Simulation summary

Ga2SeSTe in Cc, no. 9 was studied in WC (remark: doubtful: it includes the strain energy of another functional's geometry), where its energy of formation equals -0.5 eV/atom.